Computed values

compound & space group & method & n-type Schottky barrier height with Ru(0001) (r2SCAN with HSE06 band edges) [eV] & r2SCAN hole SBH in contact with Ru(0001) using band edges from HSE06 [eV] \\
\hline
monoclinic magnesium zirconium oxide MgZr₄O₉ & C2/m & r²SCAN with HSE06's edges & 1.86 & 3.45 \\